Computed values

With DFT-HSE06, we obtain for the N_C–O_i complex in 4H-carborundum (P63mc) (lowest-energy structure taken separately for each charge) (remark: not checked against measurements) a lowest principal value of the elastic dipole tensor for q = +1, E_F = E_VBM (positive = expansive) of -4.0 eV, a median eigenvalue of P_ij for q = +1 and E_F = E_v (positive = lattice expansion) of 4.2 eV and a highest principal component of the elastic dipole tensor, P_max (charge state +1, Fermi level at the valence band maximum, positive for expansion of the host) of 29.4 eV.

With HSE06 on r2SCAN geometries, we obtain for an O atom (bonded to 3 In and 1 Zn; 2.48 Å from the defect) at interstitial H (charge -1; as H on metal; nearest metals In at 1.9 Å, In at 2.0 Å, In at 2.7 Å, Zn at 2.9 Å and In at 3.2 Å) in amorphous multicomponent oxide with In, Ga and Zn cations in a mole ratio of 3:1:1 (remark: such values missed their lab check; a learned potential made the glass; usually not the lowest form at this charge; includes a lasting rearrangement of the glass; the sign means little, as η is near 1) a nuclear quadrupole coupling constant C_Q of ¹⁷O of -2.67 MHz.

With r2SCAN+rVV10, we obtain for an inhibitor layer of diethyl sulfide (bound by Et2S → C4H9S* + ½ H2) on Cu(111) (clean surface) (1.48 nm² supercell, coverage of 0.7 molecules/nm²) a covered area fraction (van der Waals spheres) of 0.22, a maximum pinhole diameter of 8.3 angstrom and a mean z_top of the molecules above the surface of 4.3 angstrom.

With HSE06 on r2SCAN geometries, we obtain for an O atom (bonded to 3 In and 1 Zn; 2.98 Å from the defect) at an O vacancy holding one H (charge -1; as H on metal; the missing O was bonded to 3 In; nearest metals In at 1.9 Å, In at 1.9 Å, In at 2.0 Å, Zn at 2.9 Å and Ga at 3.5 Å) in amorphous InGaZnO4 (cooled at 3 K/ps) (remark: such values missed their lab check; a learned potential made the glass; metals trap two of the electrons, and in HSE06 such forms are almost never as stable as charge +1; includes a lasting rearrangement of the glass) a nuclear quadrupole coupling constant C_Q of ¹⁷O of -3.59 MHz.

With r2SCAN-D4//ωB97X-D3(BJ), we obtain for the gas-phase formation of BCl2OCH3 and HCl from BCl3 and CH3OH by protonolysis (remark: the same calculation in ωB97M-V missed its lab check on activation energies) an activation enthalpy at 298 K relative to the separated reactants on the singlet surface of 7.7 kJ/mol.

With r2SCAN+rVV10//rev-vdW-DF2, we obtain for bond scission in MoO(NH2)Cl3* to give MoOCl3* and NH2* on a β-Mo2N(001) slab terminated by Mo and N atoms (remark: the same calculation in rev-vdW-DF2 missed its lab check) an E_a from the adsorbed reactant of 0.91 eV.

Calculations on the Σ27 (552)[1-10] symmetric tilt grain boundary in fcc Rh with RPBE (remark: not checked against measurements) yield a work of separation of 2.98 J/m^2.

With LDA + Kubo-Greenwood on PBEsol geometries, we obtain for disorder due to antisite defects in tantalum trialuminide (I4/mmm) (tetragonal D0_22, chemical long-range order 0.75 (ordered: 1, random: 0), frozen lattice, mean over directions) (remark: not checked against measurements; the host has few or slow carriers, so it may be off severalfold; spin-orbit coupling, which is left out, would probably raise it) a residual electrical resistivity of 211 uOhm cm.

With PBE0-D3(BJ), we obtain for the gas-phase reaction YHCl2 → YCl2 + H an interatomic distance from yttrium to the hydrogen atom of the leaving ligand in the reactant of 1.965 angstrom, a total Wiberg-Mayer bond order to the leaving ligand of 0.79, a relaxed force constant of the breaking bond of 130 N/m, a Bader charge of the leaving ligand in the reactant of -0.66 e and an electronic bond dissociation energy without fragment relaxation of 290 kJ/mol.

With dielectric-dependent r2SCAN hybrid on r2SCAN geometries, we obtain for Ga on Si's site at the 90° Shockley partial in Si (Fd-3m) (Burgers vector 1/6⟨112⟩, line along ⟨110⟩, glide plane (111), core structure: glide set, with the double-period reconstruction, one defect per 15.4 Å of line) (remark: the same calculation in r2SCAN missed its lab check) a defect–dislocation binding energy for q = -1, positive for attraction of 0.39 eV.

Calculations on the point defect V_B in cubic boron monoarsenide (M_tot = 3 μ_B at q = 0, M_tot = 2 μ_B at q = -1) with DD-r2SCAN + one-dimensional multiphonon theory with HSE06 coupling (remark: the spin is unsure; from an extrapolated curve; other routes probably dominate; such values missed their lab check badly, and real capture can be far faster) yield a σ_p (direct multiphonon, 300 K, q = -1) of 2.1e-19 cm².

Calculations on the crystal surface cut parallel to the (3 2 -1) plane of moly disilicide (C11b structure, unreconstructed, vicinal to (110), second lowest-energy edge termination in PBEsol at midway chemical potentials, whose least coordinated atom is Si with 5 neighbours, with 1 more Si atom per period than the crystal and its terraces would have) with LDA on rescaled PBEsol geometries (remark: not checked against measurements) yield a surface energy per unit area (chemical potentials midway between the pure elements' limits) of 2.7 J/m^2.

With transition-state theory on optB88-vdW//r2SCAN+rVV10 (no better than guessing on published processes), we obtain for the initial uptake of tetrakis(dimethylamido)hafnium after the inhibitor benzaldehyde (100 Pa; a layer with a one-molecule gap in each cell wherever it stays) on bare Ru(0001) surface relative to amorphous HfO2 with 6.7 OH nm⁻² (at 10 Pa precursor) (remark: r2SCAN+rVV10 missed its lab check on sticking probabilities; first steps on ideal surfaces, not a film's selectivity; one patch of a glass that a learned potential made; the limits are for a further step that takes 1 s or no time; this approach missed its lab check on selectivity; uptake on Ru(0001) is rough) a lower bound on the orders of magnitude by which uptake is faster on Ru(0001) than on HfO2 at 250 °C of -5.3, a lower bound on the orders of magnitude by which uptake is faster on Ru(0001) than on HfO2 at 350 °C of -8.2, an upper bound on log10 of the uptake-rate ratio, Ru(0001) to HfO2, at 250 °C of -1.0 and an upper bound on log10 of the uptake-rate ratio, Ru(0001) to HfO2, at 350 °C of -2.5.

Calculations on initially bare α-Al2O3(0001), after replacing 0.7 O per nm² by 2 Br each (1.37 nm² cell) with RPBE//r2SCAN+rVV10 yield a modification-induced vacuum level shift, measured against the potential deep inside the slab of 1.26 eV.

Calculations on the reaction O-H* + MoO2Cl2 → O-MoO2Cl* + HCl at a full inhibitor layer of pivalic acid (bound by tBuCOOH + OH* → C5H9O2* + H2O; 2.8 per nm²), less one molecule per cell, on a-SiO2 slab with 4.1 surface OH per nm² (cell footprint 1.45 nm², gas pressure set to 10 Pa) with transition-state theory on optB88-vdW//r2SCAN+rVV10 (remark: not checked against measurements; one patch of a glass that a learned potential made; the slab has a lower form; with estimated vibrations) yield an Arrhenius activation energy at 400 °C, relative to the adsorbed state of 0.73 eV, a log10 k_fwd (k_fwd in s⁻¹, adsorbed reactant) at 400 °C of 7.7, a log10 k_r (reverse reaction, k_r in s⁻¹) at 400 °C of 10.6 and a log10 of the probability of reaction per gas-surface collision at 400 °C of -5.0.

With rev-vdW-DF2//r2SCAN+rVV10, we obtain for bis(ethylcyclopentadienyl)ruthenium adsorbed on a full inhibitor layer of butylphosphonic acid (bound by BuPO3H2 + OH* → PC4H10O3* + H2O; 3.4 per nm²) on a-TiO2 slab with 4.1 surface OH per nm² (simulation cell cross-section 1.46 nm²) (remark: not checked against measurements; one patch of a glass that a learned potential made) an adsorption energy for molecular (undissociated) adsorption, negative if favourable of -0.81 eV.

With PBE0-D3(BJ)//ωB97X-D3(BJ), we obtain for the gas-phase ion-pair formation e⁻ + ZrCl3(NHMe) → ZrCl3⁻ + NHMe⁺ (rearranged) + e⁻ (remark: not checked against measurements; a ground state's spin is unsure) a 0 K thermochemical limit for the reaction of 8.74 eV.

With r2SCAN-D4//ωB97X-D3(BJ), we obtain for gas-phase negative ion formation via e⁻ + AlFCl2 → AlCl2⁻ + F (remark: not checked against measurements) a 0 K thermochemical limit for the reaction of 4.37 eV.

With r2SCAN+rVV10, we obtain for a (110)-stacked superlattice of MgO and BeO, both in the sodium chloride structure (alternating 2 and 2 cation planes, zero stress) (remark: not checked against measurements; the rock-salt cell is probably only metastable) a ΔE vs. 0.5 rocksalt MgO + 0.5 wurtzite BeO of 431.3 meV per formula unit.

Calculations on the N_O–Si_In complex in bixbyite indium sesquioxide (Ia-3) (charge +1, spin 1/2, on the In site with 6 O at a mean 2.19 Å, about C1 symmetry, nucleus: O with 1 Si at 1.68 Å and 2 In at 2.47 to 2.48 Å, 2.74 Å from the atom with the most spin) with PBEsol on HSE06 geometries (remark: this charge is never the stable one) yield a ¹⁷O isotropic hyperfine coupling constant of -6.49 MHz, an anisotropic ¹⁷O hyperfine coupling constant b (A∥ = a + 2b) of -9.01 MHz, an electric quadrupole interaction constant eQV_zz/h of O-17 of -4.17 MHz and a spin-up minus spin-down electron count in the atom's Voronoi cell of 0.054 electrons.

With RPBE//rev-vdW-DF2, we obtain for the bond-breaking step IrF6* → IrF5* + F* on aluminum-precovered iridium (111), 11.6 Al nm⁻² (cell cross-section 1.03 nm^2) (remark: the surface itself rearranges; the search may have missed a lower arrangement of the layer; no saddle was found on the path; further bonds break past the saddle) an E_max(proposed path) − E(gas-phase reactant) of -5.66 eV.

With rev-vdW-DF2, we obtain for antiparallel bilayer SnS2 sliding from AbC AcB to AbC BaC stacking (in-plane lattice strained +2% along both axes, site letters run upward, cations lowercase and anions uppercase) (remark: not checked against measurements; sensitive to the choice of valence shells) a shear domain wall energy (Frenkel-Kontorova model) of 0.760 eV/nm, a Frenkel-Kontorova tensile soliton energy of 1.215 eV/nm and a Frenkel–Kontorova width of a tensile-type domain wall of 4.94 nm.

With r2SCAN+rVV10//rev-vdW-DF2, we obtain for the reaction SiH2I2* → SiHI2* + H* on Mo(321) (remark: the same calculation in rev-vdW-DF2 missed its lab check; it probably has a faster way to split; only an estimate, as no saddle converged; a reactant or product has no intact minimum) an energy of the activated complex relative to the reactant in the gas phase of -1.42 eV.

With r2SCAN+rVV10, we obtain for wurtzite-structure AlN containing 12.5 at.% lithium and 25 at.% silicon relative to total cations (unstressed single-domain crystal, disorder represented by a single Al30Si12Li6N48 quasirandom cell) (remark: not checked against measurements) a stiffness tensor element c11 of 370 GPa, a stiffness tensor element c12 of 121 GPa, a stiffness tensor element c13 of 98 GPa, a stiffness tensor element c33 of 356 GPa and a stiffness tensor element c44 of 115 GPa.

With DFT-PBEsol, we obtain for the jump of one matrix ruthenium atom into an adjacent vacant ruthenium site in Ru2Si (Pnma) (jump distance 2.69 Å, (Δx, Δy, Δz) = (-0.5, 0, -0.08) fractional, symmetry-equivalent Ru 4c start and end sites, d_NN(Ru-Si) = 2.45 Å) (remark: not checked against measurements) a migration barrier of 2.07 eV.

With r2SCAN-D4/SMD//B3LYP-D4 with no outer waters and a literature proton hydration energy, we obtain for the formation of [WO3(OH)]⁻ from [WO2(OH)2(H2O)2] in aqueous solution with release of 2 H2O and one H⁺ (remark: the same calculation in ωB97M-V/SMD missed its lab check; the method's mean absolute error on like measurements is 4.0 log units) a dissociation constant (pKa, 25 °C) of 1.4.

With ωB97M-V//ωB97X-D3(BJ), we obtain for the gas-phase reaction CHF2CF2CH2F⁻ (weakly bound complex) → CHF2CF2CH2 + F⁻ (parent molecule: 1,1,2,2,3-pentafluoropropane) (remark: not checked against measurements; the ion is at best metastable) a 0 K dissociation energy of 1.35 eV.

With ωB97M-V without VV10//ωB97X-D3(BJ), we obtain for gaseous GaMe2(CH2SiMe3) (name: dimethyl(trimethylsilylmethyl)gallium) a dipole moment μ of 0.30 D.

Calculations on a Zn atom (neighbours O at 1.87, 1.97 and 2.03 Å; H at 1.63 Å; nearest metal Zn at 2.60 Å; 1.63 Å from the defect) at an O vacancy holding one H (charge -1; as H on metal; the missing O was bonded to 2 In and 2 Zn; nearest metals Zn at 2.0 Å, Zn at 2.1 Å, In at 2.1 Å, In at 2.3 Å and In at 3.7 Å) in amorphous multicomponent oxide with In, Ga and Zn cations in a mole ratio of 5:1:6 with DFT-r2SCAN (remark: such values missed their lab check; a learned potential made the glass; metals trap two of the electrons, and in HSE06 such forms are almost never as stable as charge +1; includes a lasting rearrangement of the glass) yield a C_Q (e²qQ/h) of ⁶⁷Zn of -19.5 MHz and a η_Q of 0.67.

With r2SCAN + harmonic transition-state theory, we obtain for oxygen vacancy near the a-SiO2/a-InGaZnO4 interface (0.3 Å into the amorphous SiO2 from interface 1, total charge +2, reaction: H in the O vacancy + H on a nearby anion → the vacancy + H2) (remark: one path at one site in one model; the H2 is bound to the site; a doubtful saddle; no saddle lies above both ends; only H's modes are counted; no tunnelling; not checked against measurements) a k_f,H/k_f,D at 125 °C of 2.2 and a k_f,H/k_f,D at 400 °C of 1.4.

Calculations on orthorhombic Pca2_1 Hf0.5Zr0.5O2 with La and Ge on 6.25% and 3.12% of the cation sites and compensating V_O on 1.56% of the O sites (fully relaxed Zr15Hf14La2GeO63 supercell, one special quasi-random structure) with r2SCAN+rVV10 yield a mean atomic charge of La from Bader analysis of 2.15 e, a mean atomic charge of Hf from Bader analysis of 2.72 e, a mean atomic charge of Zr from Bader analysis of 2.69 e, a mean atomic charge of Ge from Bader analysis of 2.45 e and a mean atomic charge of O from Bader analysis of -1.35 e.

With DFT-r2SCAN, we obtain for rock salt AlN with Ca on 16.7% of the cation sites and Ti on 16.7% of the cation sites (stress-free, one quasi-random Al32Ca8Ti8N48 cell) (remark: the same calculation in r2SCAN+rVV10 missed its lab check) a relative energy with respect to the wurtzite phase of 284.4 meV per formula unit.